Within r2SCAN+D3(BJ), SrCaAlTaO6 in F-43m, no. 216 (remark: doubtful: the cell and its end members may not have kept one structure) is found to have an energy of mixing ΔE_mix (reference states: Sr2AlTaO6 and Ca2AlTaO6, both in space group Fm-3m) of 3.296 meV/atom.